| Formula | Space group | Case | Theory | Mean Ir 4f7/2 binding energy with a core hole [eV] | Range of the Ir 4f7/2 binding energies over the sites [eV] |
|---|---|---|---|---|---|
| CaIrSn | P-62m | element: Ir | r2SCAN, with a core hole | 59.20 | 0.46 |